Computed values

Bi2TiAlO6 (bismuth titanium aluminum oxide) (I4mm) by MACE-MPA-0 (machine-learned potential) (remark: doubtful: it relaxed to a cell whose proportions differ from the given one's by over 8%) → formation energy per atom -2.2 eV/atom
NbMo (Cmmm) by PET-OMAD-S (machine-learned potential) → formation energy per atom -0.1 eV/atom
SrCa3Al6O13 (strontium calcium aluminum oxide) (R3m) by SevenNet-l3i5 (machine-learned potential) → formation energy per atom -3.0 eV/atom
InB2AlP4 (Amm2) by DFT-PBEsol → formation energy per atom -0.1 eV/atom
PtNiSi (I-4m2) by AM05 (remark: doubtful: it includes the strain energy of another functional's geometry) → formation energy per atom -0.6 eV/atom
Li3La3Si4 (lithium lanthanum silicide) (Amm2) by MACE-MPA-0 (machine-learned potential) → formation energy per atom -0.2 eV/atom
InAuCuSb (P3m1) by DFT-PBEsol (remark: doubtful: it includes the strain energy of another functional's geometry) → formation energy per atom 0.0 eV/atom
Pb2GeSiO8 (C2/m) by DFT-PBE → formation energy per atom -1.3 eV/atom